First-principles data

Within HSE, a nearest-neighbor Sc(Si)–Sc(Si) pair in 4H-carborundum in P63mc (4H polytype, charge -1, spin 1/2, on the quasi-cubic site of Si and the quasi-cubic site of Si, about C1 symmetry, nucleus: Si with 4 C at 1.81 to 1.89 Å, 1.81 Å from the atom with the most spin, mean of 2 alike) (remark: the isotropic part lacks core polarization) is found to have an eigenvalue of A(²⁹Si) closest to zero of 28.6 MHz, an intermediate-magnitude principal value of the ²⁹Si hyperfine tensor of 29.2 MHz and a ²⁹Si principal hyperfine coupling constant of largest magnitude of 30.2 MHz. Within HSE, a nearest-neighbor H(i)–Ag(Si) pair in elemental silicon (Si) (charge 0, spin 1, about C3v symmetry, nucleus: Si with 4 Si at 2.33 to 2.36 Å, 2.33 Å from the atom with the most spin, mean of 6 alike) (remark: not fully relaxed; the isotropic part lacks core polarization) is found to have an eigenvalue of A(²⁹Si) closest to zero of 0.46 MHz, an intermediate-magnitude principal value of the ²⁹Si hyperfine tensor of 0.73 MHz and a ²⁹Si principal hyperfine coupling constant of largest magnitude of -3.92 MHz.